PET-OMAD-S (machine-learned potential) run on orthorhombic LaSi3Ge2 (space group No. 44) finished: volume = 19 Å³/atom